DFT results

BiMn (space group P6<sub>3</sub>/mmc)
functional: DFT (PBEsol)
remark: without LO-TO splitting
top zone-centre optical mode: 216 1/cm

HfScLa<sub>2</sub> (space group Pmm2)
functional: DFT-LDA
remark: doubtful
mean density of states in a window of roughly ±0.2 eV centred on E<sub>F</sub>: 1.580 states/eV per atom

WVS2Se2 (space group P3m1), at 1.5 GPa
functional: optB86b-vdW
magnetic moment per atom: 0.13 Bohr magnetons per atom

SnFeBa<sub>2</sub>O<sub>6</sub> (space group P4/mmm)
functional: DFT (PBEsol)
formation energy from the elements: -2.13 eV/atom